Computed values

## GeHfO4 (Cmmm), (100) slab, 6.5 Å thick
PBE0@PBE results
E_vac − E_CBM: 5.40 eV

## Mg3P2 (Pn-3m), (111) surface, 13.9 Å film
r2SCAN results
E_vac − E_CBM: 2.61 eV

## AuSb2 (Pa-3), neutral Au antisite on the Sb site (AuSb), in the gold-rich limit, using a cell of 24 atoms
RPBE results
remark: doubtful: it includes the strain energy of another functional's geometry
formation energy: 0.69 eV

## AlGaIn4N6 (Cm)
PBEsol results
volume per atom: 13.8 A^3/atom

## Sc (Fm-3m), Hf substituting for Sc, 1 in 27
vdW-DF results
DOS within ~0.4 eV of E_F: 1.847 states/eV per atom

## PtSe4Sn (C2/m)
PBE+D3(BJ) results
D(E_F): 0.119 states/eV per atom

## rock-salt PbS, (001) slab, 17.7 Å thick
HSE06 results
calculated minimum vertical band gap: 1.489 eV
measured: bulk PbS (rocksalt, Fm-3m): smallest direct gap 0.41 eV (300 K)

## AgAu (R-3m), neutral O interstitial (O_i), 32-site supercell
PBEsol results
remark: doubtful
DOS within ~0.4 eV of E_F: 0.272 states/eV per atom

## AlGaN2 (R-3m), (10-10) surface, 3.4 Å film
PET-OMAD-S+D3(BJ) (machine-learned potential) results
surface energy per unit area: 2.63 J m-2

## Al5GaN6 (P31m), Zn dopant on an Al site (ZnAl) (site 2 of 2), 6.67% Zn doping
PBE+D3 results
net spin magnetisation per cell: 0.928 μ_B
largest on-site spin moment: 0.198 μ_B

## In2PSb (R-3m), (11-20) slab, 5.9 Å thick
RPBE+D3 results
calculated energy band gap: 0.00 eV

## MoTe4Ti (P-6m2), In dopant on a Mo site (InMo), sublattice concentration 1/4
rev-vdW-DF2 results
lattice constant a: 3.713 Å
unit cell dimension c: 13.58 Å
mean dopant–neighbour distance over the 6 closest atoms: 2.957 Å
change in average atomic volume: 3.569 %

## Cl4K2Mg (I4/mmm), (100) slab, 9.8 Å thick
SevenNet-0 (machine-learned potential) results
surface energy per unit area: 0.16 J m-2

## WMoGeSi3 (Amm2), (010) surface, 6.8 Å film
PET-MAD-S 1.6 (machine-learned potential) results
surface energy per unit area: 2.01 J m-2

## O6Sr2TiZr (P4/mmm)
PBE0 results
calculated energy band gap: 4.53 eV

## Ga3Al2As2Sb3 (Cm), neutral Ga-on-Al antisite, 30-atom cell, from the pure elements
PBE results
remark: doubtful: it includes the strain energy of another functional's geometry
formation energy: 0.10 eV

## trigonal GeSb4Te7, neutral Te antisite on the Sb site (TeSb) (site 2 of 2), vs. pure elements, 36 atoms/cell
optB88-vdW results
remark: doubtful: it includes the strain energy of another functional's geometry
formation energy: 1.09 eV

## TaMoSe3Te (P3m1), neutral Cu interstitial, 24-atom cell
LDA results
DOS within ~0.4 eV of E_F: 0.434 states/eV per atom

## Al5Co4Nb2Ti (Pm)
SevenNet-0 (machine-learned potential) results
volume per atom: 14.0 A^3/atom

## Pb4SnSeTe4 (Imm2), (100) surface, 6.9 Å film
CHGNet 0.3.0 (machine-learned potential) results
surface energy per unit area: 0.19 J m-2

## Al2Ni3 (P4/mmm), Pd dopant on a Ni site (PdNi) (next to 4 Al and 10 Ni), sublattice concentration 1/24
r2SCAN results
remark: doubtful
net spin magnetisation per cell: 1.602 μ_B

## ThCr2Si2-type As2LaPd2, neutral Pd monovacancy (VPd), 25-site supercell
PBEsol results
DOS within ~0.4 eV of E_F: 0.365 states/eV per atom

## HfPtS2Te2 (Pm), two-dimensional structure, layer count 2
PBEsol results
remark: doubtful
electron work function: 5.40 eV

## C4SiSn3 (P-43m)
MACE-MPA-0+D3(BJ) (machine-learned potential) results
volume per atom: 14.5 A^3/atom

## N2WZr (P-6)
PBEsol results
volume per atom: 11.4 A^3/atom

## D03 Fe3Ni
r2SCAN results
longitudinal sound speed in the polycrystalline material: 6.168 km s⁻¹
speed of sound (shear waves, polycrystal): 3.332 km s⁻¹
elastic Debye temperature θ_D: 489.4 K

## Ag, (110) slab, 10.0 Å thick
PBE results
electron work function: 4.15 eV
measured: work function 4.19 eV (single crystal, (110) face)

## AuInSn2, thin film exposing the (110) face, ~7 Å thick, indexed on the ordered crystal's axes, outermost In replaced by Ag
LDA results
remark: doubtful
DOS within ~0.2 eV of E_F: 0.479 states/eV per atom

## BrClOV (Imm2), two-dimensional structure, layer count 3
PBE+D3(BJ) results
average nearest-neighbour interatomic distance: 2.133 Å
z_max − z_min of the atomic positions: 15.78 Å
mean interlayer d-spacing: 6.167 Å

## FeLi2NiO4 (I-4m2), neutral Ni antisite on the Li site (NiLi) (site 2 of 2), 32-site supercell
PBEsol results
mean outward relaxation of the nearest neighbours around the defect: -0.035 Å
maximum host-atom displacement: 0.095 Å

## HfTeS2, Bi substituting for Te in a sheet, 12.5% Bi
PBE results
DOS within ~0.4 eV of E_F: 0.174 states/eV per atom

## rhombohedral Sb (R-3m), (0001) slab, 14.7 Å thick
PBE+SOC results
electron work function: 4.18 eV
measured: Sb (R-3m): work function 4.55 eV (polycrystal, preferred literature value)